Crystal	Space group	Case	Functional	Remark	Result
non-crystalline SiO2 bearing 4.1 surface OH groups per nm²	-	reaction O-H* + O-InEt2* → (O)2InEt* + C2H6 (later ligand exchange; following O-H* + InEt3 → O-InEt2* + C2H6; the grafted In is bonded to one O and one OH of the surface), simulation cell of area 1.45 nm²	transition-state theory on HSE06-D3(BJ)//r2SCAN+rVV10	r2SCAN+rVV10 missed its lab check on barriers; one patch of a glass that a learned potential made	log₁₀(k/s⁻¹) for barrier crossing at 100 °C -3.7; log₁₀(k/s⁻¹) for barrier crossing at 200 °C -0.1; log₁₀(k/s⁻¹) for barrier crossing at 300 °C 2.2; log₁₀(k/s⁻¹) for barrier crossing at 400 °C 3.9
bilayer of a-SiO2 on top of a-InGaZnO4	-	interstitial O (charge +1; spin moment 1 μB; 2.7 Å into the amorphous InGaZnO4 from the interface; nearest its centre are O at 0.0 Å, O at 1.3 Å and In at 2.4 Å) in a stack	PBEsol on HSE06 geometries	atoms' shifts narrowly missed their lab check; one small model of the interface; includes a wider rearrangement of the stack	defect-induced initial-state O 1s core-level shift for one atom 3.0 Å from the defect center 0.26 eV; defect-induced initial-state Zn 2p core-level shift for one atom 3.0 Å from the defect center 0.73 eV; defect-induced initial-state O 1s core-level shift for one atom 3.1 Å from the defect center 0.26 eV; defect-induced initial-state Ga 2p core-level shift for one atom 3.1 Å from the defect center 0.00 eV; defect-induced initial-state O 1s core-level shift for one atom 3.2 Å from the defect center -0.06 eV; defect-induced initial-state In 3d core-level shift for one atom 3.2 Å from the defect center 0.38 eV
bare Pd(111) slab	-	intact adsorbed Hf(NMe2)4, 0.95 nm⁻² coverage	r2SCAN on r2SCAN+rVV10 geometries	-	Φ_(surface+adsorbate) 3.80 eV
amorphous Al2O3 with 7.2 OH per nm²	-	Si atom (in SiH3; bonded to 3 H, and to O of the surface) of the adsorbed product of the step O-H* + SiH3(NiPr2) → O-SiH3* + HNiPr2, coverage 0.90 per nm²	r2SCAN ΔSCF on r2SCAN+rVV10 geometries	not checked against measurements; one small patch, and a learned potential made the glass; the surface is metastable, as it has a lower form; the product may have lower forms	Si 2p3/2 XPS chemical shift vs. the Si atom bonded to 3 H and N in the free SiH3(NiPr2) molecule -0.34 eV; ΔEi of the Si 2p3/2 level w.r.t. Si bonded to 3 H and N in gaseous SiH3(NiPr2) 0.21 eV; ΔBE_final(Si 2p3/2) vs. gas-phase SiH3(NiPr2), Si with 3 H and N neighbours -0.55 eV
near-interface O vacancy in GeO2/Ge(111)	-	a-GeO2 side, 3.6 Å from interface 1, site with 2 Ge nearest neighbors	TASK	one site in one model; one charge is only metastable; the same calculation in HSE06 missed its lab check	thermodynamic charge-state transition energy (0/-1) from the top of the germanium valence band 1.53 eV; thermodynamic charge-state transition energy (0/-2) from the top of the germanium valence band 1.24 eV; thermodynamic charge-state transition energy (-1/-2) from the top of the germanium valence band 0.96 eV
monoclinic ZrO2	P21/c	F on O's site next to Hf on Zr's site, charge +1, on the O site with 3 Zr at 2.05 to 2.16 Å, atom: F with 1 Hf at 2.15 Å, 2 Zr at 2.21 to 2.31 Å and 6 O at 2.51 to 2.78 Å, part of the defect	PBEsol ΔSCF on r2SCAN geometries	such values missed their lab check, which had only other elements	F 1s core-level binding energy shift relative to substitutional F on the O site in charge state +1 0.02 eV
reaction Si2Cl6* → 2 SiCl3* on Si-terminated tetragonal MoSi2(112) precovered with 16.9 Si per nm²	-	A = 1.24 nm²	harmonic transition-state theory on rev-vdW-DF2	this method missed its lab check on clean surfaces' barriers; the surface itself rearranges; the layer rearranges into a lower form than its reference; the layer has a lower arrangement that the search missed; counts from the reactant's rearranged layer; a lower path, on which other bonds change too, may exist; DFT didn't follow the whole path; may be too fast, as any rise to the separated fragments isn't counted	log10(kf/s⁻¹) at 200 °C 5.2; log10(kf/s⁻¹) at 300 °C 6.6; log10(kf/s⁻¹) at 400 °C 7.5
perovskite SrTiO3 with 4 Sr replaced by Nd and 4 Ti by Al in a supercell of 8 formula units	-	one SQS supercell, lattice and ions fully relaxed	r2SCAN+rVV10	not checked against measurements	E_form from 0.5 perovskite-type SrTiO3 and 0.5 perovskite-type NdAlO3 99.8 meV per formula unit
NiSi(010) (clean surface, Pnma indexing, b = shortest axis)	-	surface Ni atom (bonded to 4 Si, and to I and Hf of the adsorbate; 0.2 Å above the adsorbate-free surface's top heavy atom) beside reacted HfI4 (split into HfI2 (on Ni and Si), I (on Ni) and I (on Si)), 0.89 nm⁻² coverage	PBEsol ΔSCF on r2SCAN+rVV10 geometries	its lab check passed, but had no case like this; the thin slab distorts; the surface is metastable, as it has a lower form; its calibration, in a metal, may not carry over; other products may be lower	EB(Ni 2p3/2) (EF = 0, calibrated to one experimental line) 852.99 eV
monoclinic HfO2	P21/c	C on O's site next to Sn on Hf's site, on the O site with 3 Hf neighbours at a mean 2.08 Å, net spin 2 μB at charge 0 and 1 μB at charge -1, in a metastable form at charge -1	HISS	one charge is never the lowest (negative U); the spin is unsure; such barriers missed their lab check, and real ones can be far lower	ΔEb for electron capture, q = 0 (classical, from potential energy curves along the configuration coordinate) 0.55 eV; electron capture barrier from Marcus theory (initial charge state 0) 0.57 eV
(10-10) surface of GaN with one NH2 group on each outermost gallium atom and one hydrogen atom on each outermost nitrogen atom	-	reaction N-GaMe2* + N2H4 → N-GaMe(NHNH2)* + CH4 (co-reactant's ligand exchange; following N-H* + GaMe3 → N-GaMe2* + CH4; the grafted Ga is bonded to one N and one NH2 of the surface), simulation cell of area 0.99 nm²	HSE06-D3(BJ)//r2SCAN+rVV10	not checked against measurements	E(pre-reaction complex) − E(surface) − E(gas-phase reactant) -0.63 eV; overall reaction energy ΔE (isolated reactants → isolated products) -0.73 eV; energy of reaction with all products still adsorbed, relative to the isolated reactants -0.93 eV; desorption energy E_des of the gaseous product 0.20 eV
one O2 molecule on a free-standing h-BN monolayer with a four-atom, N-centred triangular pore, each of the 6 pore-edge atoms saturated by one H	-	at the penetration transition state	r2SCAN+rVV10	-	COM–sheet midplane separation 0.04 angstrom; lateral dist. from CoM to defect center 0.15 angstrom; acute inclination of the molecular axis to the sheet normal 26 deg; QTAIM charge of the molecule -0.11 e; shortest contact distance d_min from O in the molecule to H in the sheet 1.87 angstrom; intramolecular O–O distance 1.233 angstrom
amorphous Ga-Zn mixed oxide with a molar Ga-to-Zn ratio of 2:1	-	Zn atom (neighbours O at 2.03, 2.03, 2.05, 2.06 and 2.11 Å; nearest metal Ga at 2.77 Å; 2.63 Å from the defect) at interstitial H (charge +1; as a hydroxyl; nearest metals Ga at 2.4 Å, Zn at 2.5 Å, Zn at 2.6 Å, Ga at 2.7 Å and Ga at 3.0 Å)	r²SCAN	not checked against measurements; a learned potential made the glass; includes a lasting rearrangement of the glass; without the cell's charged background, about 0.2 eV higher per unit of positive charge; with the core hole its sign may differ	Zn 1s binding energy shift without final-state effects, relative to the Zn average in the defect-free film -0.32 eV; Zn 1s binding energy shift in the initial-state approximation, relative to the same atom without the defect -0.49 eV
pentatitanium trisilicide	P63/mcm	Hf diffusion by exchange with a vacancy, Ti-site species + V_Ti pair, chemical-potential range cut off by elemental precipitation or spontaneous vacancies, stability against other compounds not imposed	r²SCAN	this method missed its lab check; a structure wasn't relaxed in its final electronic state; diffusion in real samples may be far faster	Ti-rich activation energy for diffusion via equilibrium vacancies 5.77 eV; Si-rich activation energy for diffusion via equilibrium vacancies 4.47 eV
gaseous FeCpH	-	name: (cyclopentadienyl)hydridoiron	binary-encounter-Bethe (BEB) theory on G0W0 levels//ωB97X-D3(BJ)	not checked against measurements	σ_max (total electron-impact ionization) 15.6 Å²; electron impact energy at maximum σ_ion 78 eV
H-terminated Si(100)-(2×1) with one H per dimer atom	-	reaction Si-H* + SiH2(NMe2)2 → Si-SiH2(NMe2)* + HNMe2 (ligand exchange on a hydrogen-ended surface), simulation cell of area 1.18 nm²	transition-state theory on HSE06-D3(BJ)//r2SCAN+rVV10	not checked against measurements; a higher saddle may lie on the way	log10(kf/s⁻¹) at 100 °C starting from the adsorbed pre-reaction complex -1.6; log10(kf/s⁻¹) at 200 °C starting from the adsorbed pre-reaction complex 1.3; log10(kf/s⁻¹) at 300 °C starting from the adsorbed pre-reaction complex 3.2; log10(kf/s⁻¹) at 400 °C starting from the adsorbed pre-reaction complex 4.5